DFT results

oxygen vacancy (V_O) in amorphous indium tin zinc oxide with In:Sn:Zn = 3:1:2 by DD-PBE0 (remark: a learned potential made the glass; leaves out levels buried in the valence band; some of its traps are shallow in r2SCAN, and may ionise in a larger cell) -> site-to-site standard deviation of the filled Kohn-Sham defect level, q = 0 0.43 eV
interstitial hydrogen in amorphous indium gallium tin oxide (In:Ga:Sn = 1:1:1) by DFT-r2SCAN (remark: a learned potential made the glass; not checked against measurements; leaves out levels buried in the valence band; some of its traps are shallow in r2SCAN, and may ionise in a larger cell) -> spread (standard deviation) across sites of the occupied Kohn–Sham defect state for a hydroxyl next to two trapped electrons, charge state -1 0.38 eV